Calculated properties

$\mathrm{Si_{Ga}}$ in Heusler Co$_2$MnGa (site fraction 1/8) was studied in DFT-PBEsol, where its electronic density of states near the Fermi level (within about 0.4 eV) equals 0.628 states/eV per atom, its DOS spin polarization near E$_F$ equals 63.10 %, its total magnetic moment per cell equals 33.38 μB and its max. atomic spin moment m$_s$ equals 2.810 μB.

$\mathrm{S_{Se}}$ in ordered Ta$_{0.5}$Nb$_{0.5}$Se$_4$ in P422 (12.5% S-doped) was studied in DFT (LDA), where its electronic density of states near the Fermi level (within about 0.4 eV) equals 0.277 states/eV per atom.

Within HSEsol, $\mathrm{Ge_{Al}}$ (8-fold site) in MnIr$_2$Al$_3$ in P4/mmm (site fraction 1/12) is found to have an electronic density of states near the Fermi level (within about 0.4 eV) of 0.219 states/eV per atom, a DOS spin polarization near E$_F$ of -47.55 %, a total magnetic moment per cell of 12.02 μB and a max. atomic spin moment m$_s$ of 3.516 μB.

Within DFT (LDA), substitutional tin on the germanium site in Cu1 Ge2 Pd1 Sr1 in No. 119 (1 in 10) is found to have an electronic density of states near the Fermi level (within about 0.4 eV) of 0.441 states/eV per atom.

$\mathrm{C_{N}}$ (site 5 of 8) in WMo$_2$CrN$_4$ in P3m1 (12.5% C-doped) was studied in AM05 (remark: doubtful: the average over energy may be far from the value at the Fermi level itself, and can even change the other way), where its electronic density of states near the Fermi level (within about 0.4 eV) equals 0.438 states/eV per atom.

Within optB88-vdW, a neutral Pd vacancy in Mg2Pd in I41/amd (48-atom cell) is found to have an electronic density of states near the Fermi level (within about 0.4 eV) of 0.383 states/eV per atom.

Within DFT-r2SCAN, $\mathrm{Ni_{Ir}}$ (site 1 of 3) in Ca$_2$Ir$_4$InGe$_3$ in C222 (site fraction 1/12) is found to have an electronic density of states near the Fermi level (within about 0.4 eV) of 0.434 states/eV per atom.

Within GAM, Y substituting for Ca (site 1 of 2) in Ca2InGaN2 in P4mm (1 in 8) (remark: doubtful) is found to have an electronic density of states near the Fermi level (within about 0.4 eV) of 0.127 states/eV per atom.

Within OFR2, $\mathrm{Ni_{Rh}}$ in Mg$_4$IrRhSn$_2$ in P-6m2 (site fraction 1/4) is found to have an electronic density of states near the Fermi level (within about 0.4 eV) of 0.336 states/eV per atom.

Within optPBE-vdW, ordered Ba$_{0.5}$Sr$_{0.5}$AuAs$_{0.5}$P$_{0.5}$ in C222$_1$ is found to have an electronic density of states near the Fermi level (within about 0.4 eV) of 0.260 states/eV per atom.

Within r²SCAN+SOC, Ca$_2$Pt$_3$InAl$_4$ in P-4m2 is found to have an electronic density of states near the Fermi level (within about 0.4 eV) of 0.433 states/eV per atom.

Within DFT-PBEsol, a neutral nitrogen self-interstitial in Ag1 La3 N1 in No. 63 (30-atom cell) is found to have an electronic density of states near the Fermi level (within about 0.4 eV) of 0.891 states/eV per atom.

Neutral $\mathrm{V_{Ti}}$ in TiNiSi$_4$ in C2/m (36-atom supercell) was studied in DFT (LDA), where its electronic density of states near the Fermi level (within about 0.4 eV) equals 0.370 states/eV per atom.

Within optB88-vdW, neutral $\mathrm{V_{Au}}$ (next to 8 Au, 1 Ba and 5 Pd) in BaPd$_5$Au$_7$ in C2 (26-atom supercell) is found to have an electronic density of states near the Fermi level (within about 0.4 eV) of 0.531 states/eV per atom.

Within DFT-r2SCAN, neutral $\mathrm{V_{Co}}$ (next to 8 Co and 4 Cu) in Co$_5$Cu$_3$ in Fmm2 (32-atom supercell) is found to have an electronic density of states near the Fermi level (within about 0.4 eV) of 0.746 states/eV per atom, a DOS spin polarization near E$_F$ of -62.52 %, a total magnetic moment per cell of 35.41 μB and a max. atomic spin moment m$_s$ of 1.986 μB.

Within DFT-HSE06, $\mathrm{As_{P}}$ (site 2 of 2) in Y$_6$P$_3$TeSe$_2$ in P-1 (site fraction 1/9) is found to have an electronic density of states near the Fermi level (within about 0.4 eV) of 0.278 states/eV per atom.